First-principles data

- SrCuMnTe3 [P2_1/m, #11]: HSE06 net magnetic moment 0.7 μB per atom
- Pd2Pt3Ni2 [Fmm2, #42]: r²SCAN net magnetic moment 0.5 μB per atom
- Pt2PdNi3 [P3m1, #156], (11-20) face, 8.0 Å film: PBEsol net magnetic moment 0.5 μB per atom
- Mn2TiS4 [Cm], (010) surface, 8.0 Å film: HSE12 net magnetic moment 1.1 μB per atom
- RuNi [P3m1, #156], (11-20) face, 5.3 Å film: HISS net magnetic moment 1.3 μB per atom
- L12 Pu3Ga: PBEsol+SOC (remark: not the ground state) net magnetic moment 3.5 μB per atom
- Pt4NiCu4 [I4/mmm, #139], (001) face, 5.5 Å film: LDA net magnetic moment 0.1 μB per atom
- HfVS2Te2 [P2/m, #10], freestanding sheet, 2 layers: LDA net magnetic moment 0.2 μB per atom
- Co5NiCu [R3m, #160], (11-20) face, 6.1 Å film: PBEsol net magnetic moment 1.3 μB per atom
- BaMnFeP2, slab model of the (100) surface, about 8 Å thick, with Co for the outermost Mn: PBEsol net magnetic moment 0.3 μB per atom
- Ta2WMn [Fm-3m, #225], (110) face, 6.6 Å film: PBEsol (remark: doubtful) net magnetic moment 0.3 μB per atom
- Ca2CuAgCoO2S2 [I-4m2, #119]: BEEF-vdW net magnetic moment 0.2 μB per atom